Computed values

1. Σ3 (22-1)/(001)[1-10] asymmetric tilt grain boundary in fluorite NiSi2: DFT-r2SCAN nearest-neighbor Ni-Ni distance (shortest) 2.43 Å, nearest-neighbor Ni-Si distance (shortest) 2.23 Å, nearest-neighbor Si-Si distance (shortest) 2.36 Å
2. VN (P-6m2), Co on N's site, rich limits set by the pure elements or spontaneous vacancies, ignoring other compounds: PBEsol on r2SCAN geometries (remark: not checked against measurements) heat of solution of bulk cobalt at the V-rich limit 4.87 eV, heat of solution of bulk cobalt at the N-rich limit 7.63 eV